[PBE+U] monoclinic VMnNiO₅ in C2/c (remark: the magnetic order is undecided): magnetic moment = 0.5 Bohr magnetons per atom
[DFT (r2SCAN)] orthorhombic PtNiSi in Pnma: magnetic moment = 0.0 Bohr magnetons per atom